With r2SCAN, we obtain for the hexagonal ScIr3B2 (10-10) surface (P6/mmm) (top layer half a layer of B, then ScIr) a WF of 4.96 eV.

Calculations on a Sn-site vacancy (V(Sn)) in monoclinic RhSnS (P2_1/c) with r2SCAN with HSE06 band edges yield a (-/0) charge transition level above the VBM of 0.23 eV and a (-/0) charge transition level below the CBM of 0.32 eV.